compound & space group & functional & remark & energy per atom referenced to the Pmm2 structure [meV per atom] \\
\hline
TiMo & R-3m & PET-MAD-S 1.6 (machine-learned potential) & doubtful: it relaxed to a cell whose proportions differ from the given one's by over 8% & 295.2 \\
tetragonal ordered PbZr$_{0.5}$Ti$_{0.5}$O$_{3}$ & P4mm, no. 99 & vdW-DF-cx & - & -9.56 \\
TiNbN2 & P4/mmm & LDA & doubtful: it includes the strain energy of another functional's geometry & -110.7 \\